Simulation summary

GGA-PBEsol run on Cu2InGaO4 [P-3m1] finished: stiffness matrix element C33 = 423.9 GPa, stiffness matrix element C44 = 21.85 GPa
GGA-PBEsol run on FeNiB2 (iron nickel boride) [P2_1/m], (0 1 0)-oriented surface, 4.5-Å-thick slab (remark: doubtful) finished: E_surf = 3.33 J/m2
LDA run on PtSeTe [P3m1], (11-20)-oriented surface, 9.8-Å-thick slab finished: near-Fermi-level density of states (DOS, window half-width ≈ 0.2 eV) = 0.305 states/eV per atom
LDA run on HfGe3O8 [C2/m] finished: density ρ = 7.317 g/cm³, mean nearest-neighbour (NN) spacing = 1.897 Å, a-axis lattice constant = 8.905 Å, lattice parameter b = 5.952 Å, cell parameter along the c axis = 4.491 Å, conventional-cell β = 91.03 °